{"compound": "GdBiO3", "space_group": "No. 8", "method": "HSE06", "formation energy [eV per atom]": -2.30}
{"compound": "ScZrAuZn", "space_group": "No. 99", "method": "optPBE-vdW", "density of states within about 0.4 eV of the Fermi level [states/eV per atom]": 0.879}
{"compound": "Mg2Ru2P", "space_group": "C2/m", "system": "neutral O interstitial, 30-atom cell", "method": "HSE06", "density of states within about 0.4 eV of the Fermi level [states/eV per atom]": 0.251}
{"compound": "ordered AcOBr0.25Cl0.75", "space_group": "No. 107", "method": "GGA-PBEsol", "remark": "doubtful", "hole mass (harmonic mean over directions) [m_e]": 1.486}